Calculated properties

WC run on ordered Sn₀.₁₂₅Si₀.₃₇₅Ge₀.₅ (#8), Va_Ge⁰ center (site 6 of 8), 48-atom supercell, referenced to the pure elements (remark: doubtful: it includes the strain energy of another functional's geometry) finished: formation energy E_f = 2.67 eV
MACE-MPA-0 (machine-learned potential) run on GaIn₃Cd₂O₈ (#166), Inᵢ⁰ center, 28-atom supercell, referenced to the pure elements finished: formation energy E_f = 2.96 eV
DFT-PBE run on ordered Mg₀.₅Zn₀.₅O (#115), Va_Zn⁰ center, 32-atom supercell, referenced to the pure elements (remark: doubtful: it includes the strain energy of another functional's geometry) finished: formation energy E_f = 6.05 eV
PET-OMat-S (machine-learned potential) run on Cd₆S₃SeTe₂ (#156), Va_Cd⁰ center (site 5 of 6), 36-atom supercell, referenced to the pure elements finished: formation energy E_f = 2.77 eV